compound  symmetry  functional  remark  energy relative to the I4/m phase [meV per atom]
tetragonal Sr2ZrTiO6  P4mm, tetragonal  r²SCAN  doubtful: it includes the strain energy of another functional's geometry  29.37